{"compound": "Ta4AuGaC2", "space_group": "P-6m2", "method": "DFT-r2SCAN", "absorptive part of the interband relative permittivity at 3 eV": 16, "absorptive part of the interband relative permittivity at 5 eV": 8.8}
{"compound": "Cs2AgYI6", "space_group": "Fm-3m", "method": "r²SCAN+rVV10", "Bader partial charge averaged over Cs sites [e]": 0.86, "Bader partial charge averaged over Ag sites [e]": 0.44, "Bader partial charge averaged over Y sites [e]": 1.95, "Bader partial charge averaged over I sites [e]": -0.69}
{"compound": "YRhIrIn", "space_group": "F-43m", "method": "DFT-r2SCAN", "cell volume per atom [Å³/atom]": 18.1}
{"compound": "CaCu2O3", "space_group": "Pmmn", "method": "DFT-r2SCAN", "electron occupation of the 3d subshell per copper atom": 9.3, "occupied Cu 3d band center relative to the valence band maximum [eV]": -2.55, "electron occupation of the 2p subshell per oxygen atom": 5.2, "occupied O 2p band center relative to the valence band maximum [eV]": -3.45}
{"compound": "SrAu4In2Al", "space_group": "R-3m", "method": "DFT-r2SCAN", "hyperbolic window width [eV]": 0.01, "mean imaginary part of the interband dielectric function from 800 to 2500 nm": 44}
{"compound": "GeCl4", "space_group": "P21/c", "method": "DFT-HSE06", "calculated direct band gap [eV]": 5.67, "calculated band-gap energy (incl. SOC) [eV]": 5.62}
{"compound": "Ir2Cu3Zn3", "space_group": "Pmmm", "method": "DFT-r2SCAN", "Ir 5d partial density of states at the Fermi level per eV per Ir atom": 0.42, "Cu 3d partial density of states at the Fermi level per eV per Cu atom": 0.090, "Zn 3d partial density of states at the Fermi level per eV per Zn atom": 0.011}
{"compound": "Cs3NaZn2F9", "space_group": "P-3m1", "method": "DFT-r2SCAN", "calculated E_g [eV]": 0.00}
{"compound": "TlCaLaCl6", "space_group": "P-31c", "method": "r²SCAN+rVV10", "cell volume per atom [Å³/atom]": 32.6}
{"compound": "C9H7NO4Zn", "space_group": "C2/c", "method": "r²SCAN+rVV10", "formation energy per atom [eV per atom]": -0.47}
{"compound": "K3Zn2F7", "space_group": "I4/mmm", "method": "DFT-HSE06", "calculated direct band gap [eV]": 7.99, "calculated band-gap energy (incl. SOC) [eV]": 6.62}
{"compound": "VCoNiIr", "space_group": "Pmmm", "method": "DFT-r2SCAN", "net magnetization [μ_B/atom]": 0.21}
{"compound": "B1 thorium(IV) carbide", "method": "DFT-r2SCAN", "elastic constant C11 [GPa]": 231, "elastic constant C12 [GPa]": 93.8, "elastic constant C44 [GPa]": 85.4}
{"compound": "La2Rh5As2", "space_group": "P4/mmm", "method": "DFT-r2SCAN", "avg. Bader vol. (La) [Å³]": 19.3, "avg. Bader vol. (Rh) [Å³]": 18.5, "avg. Bader vol. (As) [Å³]": 17.0}
{"compound": "NaCuO", "space_group": "I4/mmm", "method": "DFT-HSE06", "calculated E_g [eV]": 2.69}
{"compound": "YRhGa5", "space_group": "P4/mmm", "method": "DFT-r2SCAN", "L* (CIELAB colour)": 81, "CIELAB red-green coordinate a*": 0.00, "CIE 1976 b* coordinate": 2, "CIELAB chroma C*": 2}
{"compound": "BaGeTe2", "space_group": "C2/c", "method": "r²SCAN+rVV10 shifted to the HSE06 gap", "index of refraction along b at a wavelength of 589 nm": 3.22, "RI at 589 nm (vibration direction 18° from a)": 3.41, "589 nm refractive index for polarization 13° off the c-axis": 4.09}
{"compound": "MnNi3", "space_group": "R-3m", "method": "DFT-r2SCAN", "shortest Ni–Ni distance [Å]": 2.45, "d_NN(Mn–Ni) [Å]": 2.51}
{"compound": "Gd3Lu5O12", "space_group": "P1", "method": "DFT-r2SCAN", "avg. Bader vol. (Gd) [Å³]": 15.0, "avg. Bader vol. (Lu) [Å³]": 12.4, "avg. Bader vol. (O) [Å³]": 15.4}
{"compound": "Zn3ScAlO6", "space_group": "R3m", "method": "r²SCAN shifted to the HSE06 gap", "long-wavelength limit of the optical refractive index n_∞": 1.87, "electronic contribution to the dielectric constant": 3.49, "n(589 nm)": 1.90, "zero-frequency electronic birefringence Δn(0)": 0.024, "birefringence Δn at 589 nm": 0.026, "ν_d": 34}
{"compound": "HgGa4As4S", "space_group": "R3m", "method": "DFT-r2SCAN", "bulk modulus K [GPa]": 69}
{"compound": "La8As3PSe4", "space_group": "R-3m", "method": "r²SCAN+rVV10", "bulk modulus K [GPa]": 74}
{"compound": "Hf2Pt9Cu", "space_group": "P4/mmm", "method": "DFT-r2SCAN", "avg. Bader vol. (Hf) [Å³]": 11.2, "avg. Bader vol. (Pt) [Å³]": 17.1, "avg. Bader vol. (Cu) [Å³]": 10.4}
{"compound": "Bi3PtO7", "space_group": "C222_1", "method": "DFT-r2SCAN", "theoretical density [g/cm3]": 9.97}